Formula  Space group  Method  Result
PbInVCl6  P312  r²SCAN+U+rVV10  number of electrons in occupied 6s states per Pb atom 2.0; barycentre of the filled part of the Pb 6s band referenced to the valence band edge E_v -6.86 eV; number of electrons in occupied 6p states per Pb atom 1.2; number of electrons in occupied 5s states per In atom 1.9; barycentre of the filled part of the In 5s band referenced to the valence band edge E_v -2.01 eV; number of electrons in occupied 5p states per In atom 0.7
C15H10Cl2O2  P-1  r²SCAN+rVV10 shifted to the HSE06 gap  calculated excess of the optical onset over the energy gap 0.10 eV; direct absorption onset at α = 10 μm⁻¹ 2.77 eV; direct contribution to the absorption coefficient at 589 nm 0.00 per μm; η_max of an ideal 0.5 μm thick solar cell (direct transitions only) 10.8 %
V6WAl  Pm-3  r²SCAN  number of electrons in occupied 3d states per V atom 4.0; occupied V 3d band center relative to the Fermi level -1.44 eV; number of electrons in occupied 5d states per W atom 5.1; occupied W 5d band center relative to the Fermi level -2.30 eV; number of electrons in occupied 3p states per Al atom 2.6; occupied Al 3p band center relative to the Fermi level -2.63 eV
Tl2AgSbSe4  C2  r²SCAN+rVV10  volume 29.2 Å³ per atom